First-principles data

With BEEF-vdW on rev-vdW-DF2 geometries, we obtain for an ordered monolayer of the carboxylic acid C12H24O3 (R-COOH → RCOO* + ½ H2, R = 11-hydroxyundecyl) on pristine (111) facet of Al (packing density 3.63 molecules/nm², 1 per supercell) (remark: not checked against measurements) a WF of the uncoated surface of 4.28 eV.
Calculations on an ordered monolayer of the thiol C11H24OS (R-SH → RS* + ½ H2, R = 11-hydroxyundecyl) on pristine (111) facet of Au (packing density 5.49 molecules/nm², 2 per supercell) with rev-vdW-DF2 (remark: not checked against measurements; without the herringbone reconstruction) yield a WF of the uncoated surface of 5.47 eV.
With optB88-vdW on rev-vdW-DF2 geometries, we obtain for an ordered monolayer of the carboxylic acid C12H24O2 (R-COOH → RCOO* + ½ H2, R = undecyl) on bare RuAl(110) surface (packing density 3.19 molecules/nm², 2 per supercell) (remark: not checked against measurements; r2SCAN+rVV10's magnetism here may be an artefact; noisy by about 0.05 eV) a WF of the uncoated surface of 4.92 eV.
Calculations on an ordered monolayer of the thiol C11H25NS (R-SH → RS* + ½ H2, R = 11-aminoundecyl) on pristine (111) facet of Ir (packing density 5.24 molecules/nm², 1 per supercell) with optB88-vdW on rev-vdW-DF2 geometries (remark: not checked against measurements; noisy by about 0.05 eV) yield a WF of the uncoated surface of 5.77 eV.
Calculations on an ordered monolayer of the thiol C11H22S (R-SH → RS* + ½ H2, R = undec-10-enyl) on pristine (100) facet of Cu (packing density 3.94 molecules/nm², 1 per supercell) with BEEF-vdW on rev-vdW-DF2 geometries (remark: not checked against measurements) yield a WF of the uncoated surface of 4.73 eV.
Calculations on an ordered monolayer of the thiol C12H26S (R-SH → RS* + ½ H2, R = dodecyl) on pristine (0001) facet of Re (packing density 4.36 molecules/nm², 2 per supercell) with optB88-vdW on rev-vdW-DF2 geometries (remark: not checked against measurements; noisy by about 0.05 eV) yield a WF of the uncoated surface of 5.26 eV.
With r²SCAN+rVV10 on rev-vdW-DF2 geometries, we obtain for an ordered monolayer of the thiol C4H10S (R-SH → RS* + ½ H2, R = butyl) on uncoated beta-Mo2N(001) (packing density 5.54 molecules/nm², 1 per supercell) (remark: not checked against measurements; r2SCAN+rVV10's magnetism here may be an artefact) a WF of the uncoated surface of 3.81 eV.
Calculations on an ordered monolayer of the phosphonic acid C12H27O3P (R-PO(OH)2 → RPO3H* + ½ H2, R = dodecyl) on bare Ti(0001) (4.49 molecules per nm², 1 per cell) with BEEF-vdW on rev-vdW-DF2 geometries (remark: not checked against measurements; r2SCAN+rVV10's magnetism here may be an artefact) yield a WF of the uncoated surface of 4.53 eV.
Calculations on an ordered monolayer of the sulfonic acid C18H38O3S (R-SO3H → RSO3* + ½ H2, R = octadecyl) on bare TiN(100) surface (packing density 4.48 molecules/nm², 2 per supercell) with optB88-vdW on rev-vdW-DF2 geometries (remark: not checked against measurements; noisy by about 0.05 eV) yield a WF of the uncoated surface of 3.18 eV.
Calculations on an ordered monolayer of the phosphonic acid C10H6F17O3P (R-PO(OH)2 → RPO3H* + ½ H2, R = 1H,1H,2H,2H-perfluorodecyl) on uncoated θ-TaN(0001) whose outermost layer is Ta (packing density 2.69 molecules/nm², 1 per supercell) with r²SCAN+rVV10 on rev-vdW-DF2 geometries (remark: not checked against measurements) yield a WF of the uncoated surface of 5.24 eV.
With optB88-vdW on rev-vdW-DF2 geometries, we obtain for an ordered monolayer of the carboxylic acid C3H6O2 (R-COOH → RCOO* + ½ H2, R = ethyl) on pristine (110) facet of Ta (packing density 3.72 molecules/nm², 2 per supercell) (remark: not checked against measurements; noisy by about 0.05 eV) a WF of the uncoated surface of 4.99 eV.
Calculations on an ordered monolayer of the carboxylic acid C11H5F17O2 (R-COOH → RCOO* + ½ H2, R = 1H,1H,2H,2H-perfluorodecyl) on pristine (111) facet of Pt (packing density 3 molecules/nm², 1 per supercell) with optB88-vdW on rev-vdW-DF2 geometries (remark: not checked against measurements; noisy by about 0.05 eV) yield a WF of the uncoated surface of 5.99 eV.